Computed values

[GGA-PBEsol] F diffusion along the coincidence interface of W(110) with N-terminated TiN(111), 14:13 supercell match, relative rotation 0.8°, with the strain (0.8% and -2.2%) applied to TiN (remark: the same calculation in r2SCAN missed its lab check; an idealized interface): energy of substitutional F relative to the lowest-energy F configuration there = 0.00 eV, energy of the F_W–V_W pair relative to the most stable F state there = 1.46 eV
[r²SCAN] F diffusion along the Σ13 (431)[1̄11] symmetric tilt grain boundary in bcc Mo (remark: this method missed its lab check): energy of substitutional F relative to the lowest-energy F configuration there = 0.46 eV, interstitial F energy relative to the most stable F site there = 0.00 eV